* LaAuAl₆ (space group P4/mmm): r2SCAN EFG Vzz (Au) 11.6 ×10²¹ V/m², EFG asymmetry parameter η at the Au site 0.00
* Sc₄AuPSe₂ (space group P2/m): r2SCAN EFG Vzz (Au) -14.5 ×10²¹ V/m², EFG asymmetry parameter η at the Au site 0.96, Au quadrupolar coupling magnitude 192 MHz, maximum gold nuclear quadrupole resonance (NQR) frequency 110 MHz
* Cs2IrF6 (space group P-3m1): r2SCAN EFG Vzz (Ir) 44.2 ×10²¹ V/m², EFG asymmetry parameter η at the Ir site 0.00
* TiNiAu (space group I4mm): r2SCAN EFG Vzz (Au) -18.9 ×10²¹ V/m², EFG asymmetry parameter η at the Au site 0.00, Au quadrupolar coupling magnitude 250 MHz, maximum gold nuclear quadrupole resonance (NQR) frequency 125 MHz
* Pd2AuF8 (space group C2/m): r2SCAN EFG Vzz (Au) -24.4 ×10²¹ V/m², EFG asymmetry parameter η at the Au site 0.04, Au quadrupolar coupling magnitude 323 MHz, maximum gold nuclear quadrupole resonance (NQR) frequency 162 MHz
* CaCu5-type GdCo₅, Mössbauer hyperfine parameters of 155Gd: r2SCAN EFG Vzz (Gd) 15.8 ×10²¹ V/m², EFG asymmetry parameter η at the Gd site 0.21
* CaLa₂Pt₂ (space group P4/mbm): r2SCAN EFG Vzz (Pt) 5.04 ×10²¹ V/m², EFG asymmetry parameter η at the Pt site 0.77
* Pd4Cu5Au2 (space group C2/m): r2SCAN EFG Vzz (Au) -5.24 ×10²¹ V/m², EFG asymmetry parameter η at the Au site 0.38, Au quadrupolar coupling magnitude 69.3 MHz, maximum gold nuclear quadrupole resonance (NQR) frequency 35.5 MHz